With r2SCAN, we obtain for Co7Ga (Fm-3m, No. 225) a colour CIELAB (L*) of 82, a colour CIELAB (a*) of 3, a colour CIELAB (b*) of 4 and a colour CIELAB (C*) of 5.
With r2SCAN, we obtain for Ag6Zn2Al (C2/c) a formation energy of 0.00 eV/atom.
Calculations on KCoSbF6 (P3, No. 143) with r2SCAN+U yield a site moments (Co) of 2.61 μB.
With r2SCAN, we obtain for Rb4PuF10 (P4/m, No. 83) a distance to the next valence band of its spin of 0.00 eV and a distance to the valence top of the other spin of 0.73 eV.
Calculations on CmTiO3Cl (C2/m, No. 12) with r2SCAN yield a nearest neighbours (Ti–O) of 1.85 Å, a nearest neighbours (Cm–O) of 2.23 Å and a nearest neighbours (Cm–Cl) of 2.96 Å.
With r2SCAN+U+rVV10, we obtain for CsMnCl3 (Pm-3m, No. 221) a largest spin moment within a sphere of 4.48 μB.
With r2SCAN+rVV10, we obtain for Ba3TiAs3 (Cmce) a mean Bader basin volume (Ba) of 30.5 Å³, a mean Bader basin volume (Ti) of 12.1 Å³ and a mean Bader basin volume (As) of 41.9 Å³.
With r2SCAN+rVV10, we obtain for Ca6As2PCl3 (C2/m) an electron mass (at 4° from a) of 0.47 m_e, an electron mass (along b) of 0.48 m_e and an electron mass (at 4° from the normal to the ab plane) of 0.49 m_e.
With r2SCAN+U+rVV10, we obtain for BaFe2Cl8 (C2/c, No. 15) a volume of 29.9 Å³/atom.
Calculations on NbGe2 (P6_222, No. 180) with r2SCAN yield a volume of 16.2 Å³/atom.
Calculations on Ta2PtS7 (C2/m) with HSE06 yield a calculated least direct gap of 0.34 eV, a calculated band gap with spin-orbit coupling of 0.14 eV and a calculated least direct gap with spin-orbit coupling of 0.32 eV.
With r2SCAN+rVV10, we obtain for BiGaSe (P3m1, No. 156) a states at Fermi level with spin-orbit coupling of 0.18 per eV per atom.
With r2SCAN, we obtain for NaCd2Zn2As3 (R-3m, No. 166) a bulk modulus of 46 GPa.
Calculations on MgGa3 (Pmm2, No. 25) with r2SCAN yield an electrons per atom (filled shells, Ga 4s) of 1.3, a band centre from the Fermi level (filled shells, Ga 4s) of -5.53 eV, an electrons per atom (filled shells, Ga 4p) of 2.1 and a band centre from the Fermi level (filled shells, Ga 4p) of -3.88 eV.
With r2SCAN shifted to the HSE06 gap, we obtain for Sr2PdNpO6 (C2/m, No. 12) a refractive index at long wavelengths of 2.19, an electronic permittivity of 4.81, a refractive index at 589 nm of 2.30, a birefringence at long wavelengths of 0.157, a birefringence at 589 nm of 0.221 and an onset of direct absorption at 1 per μm of 2.96 eV.
Calculations on In4Ga4Sn (I4/mmm, No. 139) with r2SCAN yield a resistivity times mean free path along worst axis of 8.45 ×10⁻¹⁶ Ω m².